DFT results

HSE06 on r2SCAN geometries predicts that an O atom (bonded to 1 In and 2 Ga; 3.51 Å from the defect) at interstitial H (charge -1; as a hydroxyl; nearest metals Ga at 2.4 Å, Zn at 2.5 Å, In at 2.5 Å, Zn at 3.0 Å and In at 3.0 Å) in a-InGaZnO4 (low density, 4.75 g/cc) (remark: such values missed their lab check; a learned potential made the glass; it may ionize in a larger cell; metals trap two of the electrons, and in HSE06 such forms are almost never as stable as charge +1) has a ¹⁷O NMR quadrupolar coupling parameter C_Q of 4.74 MHz.